Simulation summary

amorphous-phase Rh65Ta35, quenched from the melt | PBEsol (remark: a learned potential made the glass) | volumetric mass density: 14.2 g/cm³
interstitial H near the interface of Al2SiO5 on GaN(0001), 1.8 Å into the GaN from interface 1, the Ga face, (0001), of GaN against Al2SiO5, bonded to 1 N at charge +1, bonded to 1 Ga at charge -1 | HSE06 (remark: one site in one model; its depth differs with its charge) | total spin moment in charge state -1: 0.00 μB | shortest bond distance from the H atom, to a neighbouring Ga, charge state -1: 1.775 angstrom | IAO-based partial atomic charge on H at total charge -1: -0.24 e
AlOs (Pm-3m), free-standing [100] nanowire (d = 1.47 nm), wire stoichiometry Al19Os19, 38 atoms in the 1D unit cell | PBEsol on rescaled r2SCAN geometries (remark: not checked against measurements) | energy ΔE above the bulk crystalline phase (T = 0 K): 0.673 eV per atom | surface excess energy based on nominal area at 0 K: 2.96 J m⁻²
alpha-Al2O3, La–Zn complex (La_Al–Zn_Al), charge 0, spin 1/2, about C1 symmetry, nucleus: Al with 6 O at 1.85 to 1.98 Å, 1.85 Å from the atom with the most spin | DD-PBE0 on HSE06 geometries (remark: the isotropic part lacks core polarization) | isotropic ²⁷Al HFCC: -15.3 MHz | ²⁷Al dipolar hyperfine coupling b (A∥ = a_iso + 2b): 0.80 MHz
amorphous In-Ga-Zn oxide (In:Ga:Zn = 10:1:1), In atom (bonded to 5 O; 3.14 Å from the defect) at interstitial H (charge +1; as a hydroxyl; nearest metals In at 2.7 Å, In at 2.7 Å, In at 2.9 Å, Zn at 3.1 Å and In at 3.1 Å) | r2SCAN (remark: such values missed their lab check, which had only other elements; a learned potential made the glass) | ¹¹⁵In NQCC (C_Q): 153 MHz | EFG asymmetry parameter η: 0.24
a-Ga-Zn-O (cation ratio Ga:Zn = 5:1), Zn atom (bonded to 4 O; to 5 O without the defect; 2.39 Å from the defect) at an O vacancy with one H 2.2 Å away (charge -1; as H on metal; the missing O was bonded to 2 Ga and 1 Zn; the metals nearest to the vacant site are Ga at 1.4 Å, Ga at 1.6 Å, Zn at 2.4 Å, Ga at 2.7 Å and Zn at 3.1 Å) | LAK on r2SCAN geometries (remark: such values missed their lab check; a learned potential made the glass; metals trap two of the electrons) | ⁶⁷Zn quadrupole coupling constant (C_Q): 31.3 MHz
low-cristobalite SiO2(101) (single-silanol coverage: 4.9 nm⁻²), band of the O-H stretch of OH bonded to Si (one mode per cell) at the reacting site before the step O-SiMe3* + WF6 → O-WF5* + SiMe3F (earlier: SiMe3(NMe2) binds at O-H and loses NMe2 as HNMe2), slab model with a cell area of 1.6 nm² | PBEsol (remark: not checked against measurements; rough, from few k-points) | in-plane IR intensity per cell (x + y): 240 km/mol
short-circuited Mo(110)/HfO2(001)/Mo(110) capacitor with a polar Pca2_1 film, 8 cation planes thick, bcc Mo strained to fit the film, abrupt single-domain model, polarization counted from cubic fluorite, with 1/2 O removed for each outermost cation at its top interface, polarized toward the top interface | RPBE on r2SCAN+rVV10 geometries (remark: not checked against measurements; includes any change in the interface's reconstruction) | uncorrected reaction energy for oxygen loss from the stoichiometric interface, referred to O2 at 0 K: 4.19 eV per O removed
*MoF6 → *MoF5 + *F on Mo(321) predosed with oxygen to 10.8 atoms nm⁻², periodic surface cell of 1.11 square nanometres | r2SCAN+rVV10//rev-vdW-DF2 (remark: the same calculation in rev-vdW-DF2 missed its lab check on clean surfaces' barriers; the layer rearranges into a higher form than its reference, and a lower one may exist; it may split as it lands; further bonds break past the saddle) | activation barrier relative to the adsorbed reactant: 0.28 eV
AlCl2* + CuI* → AlCl2I* + Cu* reaction on η2-phase CuAl(001) (Al/Cu-terminated, b < c < a) | r2SCAN+rVV10//rev-vdW-DF2 (remark: this method puts whole depositions too far uphill) | energy change of the surface reaction, each species adsorbed on its own: 0.44 eV
one adsorbed indium atom at a step with a triangular microfacet (B type) on the (0001) surface of zinc | transition-state theory on RPBE with r2SCAN+rVV10's prefactor (remark: the same calculation in r2SCAN+rVV10 missed its lab check on barriers; the prefactor is assumed, and may be tenfold off) | exchange rate per path for step descent at 25 °C: 1.1e+09 s⁻¹ | exchange rate per path for step descent at 100 °C: 4.2e+09 s⁻¹ | exchange rate per path for step descent at 250 °C: 2e+10 s⁻¹
wurtzite GaN, Si–H complex (Si_Ga–H_i), spin magnetic moments of 1 and 0 μB in charge states +1 and 0, respectively | DD-r2SCAN (remark: one charge is never the lowest (negative U); the pair isn't bound at some charges; such values missed their lab check) | emission bandwidth at 0 K for electron capture by a center of charge +1: 0.59 eV
hexagonal GeO2, Mg substituting for Ge (Mg_Ge), lowest-energy structure taken separately for each charge | HSE06 (remark: a doubtful state; not checked against measurements) | P_min (q = 0), lowest principal value of the elastic dipole tensor Pij (P > 0 for expansion): -11.6 eV | P2 (q = 0), elastic dipole tensor eigenvalue with P1 ≤ P2 ≤ P3 (positive for expansion): -1.6 eV | highest principal component of the elastic dipole tensor, P_max (charge state 0, positive for expansion of the host): 11.2 eV
gaseous RhCl4F2 | ωB97X-D3(BJ) (remark: a species has a lower, rearranged form) | permanent dipole moment: 0.00 D
reaction Hf(N(CH3)2)3(Cp)* → Hf(CH3NCH2)(N(CH3)2)2(Cp)* + H* on Hf/N-terminated HfN(100) | optB88-vdW//rev-vdW-DF2 (remark: the same calculation in rev-vdW-DF2 missed its lab check) | activation barrier relative to the adsorbed reactant: 1.12 eV | saddle-point energy with respect to the gaseous reactant: -1.53 eV
gaseous InFI2 | ωB97X-D3(BJ) | permanent dipole moment: 1.93 D